{"compound": "clean Si(100)-p(2×2) with buckled dimers", "system": "Cl atom (bonded to Si of the surface; one of 2 alike) of reacted WCl5 (split into Cl3W (on Si) and 2 × Cl (on Si)), coverage = 0.85/nm2", "method": "HSE06 ΔSCF on r2SCAN+rVV10 geometries", "remark": "its lab check passed, but had no case like this; other products may be lower", "Cl 2p3/2 BE (vs. E_vac of the adsorbate-free surface, one-point calibration to experiment) [eV]": 204.00}